Computed values

Mn2S2TeSe [P2/m], 2 + 2 superlattice; rev-vdW-DF2; avg. distance from Se to its 3 NNs 2.472 angstrom; avg. distance from Te to its 3 NNs 2.646 angstrom